Computed values

Within DFT-r2SCAN, MgSc$_2$Si$_2$ [P4/mbm, tetragonal] is found to have a formation energy per atom of -0.72 eV atom⁻¹.